| compound | symmetry | method | calculated band gap [eV] | measured |
|---|---|---|---|---|
| orthorhombic Sc2S3 | Fddd, No. 70 | DFT-HSE06 | 2.00 | band gap 2.8 eV |
| tetragonal Ag2MgSiSe4 | I-42m, No. 121 | r2SCAN+rVV10 | 1.24 | - |
| tetragonal BaAl4C2N2 | P4_2/m, No. 84 | HSEsol | 1.75 | - |
| BaTiOF4 | C2/c | r2SCANh | 4.71 | - |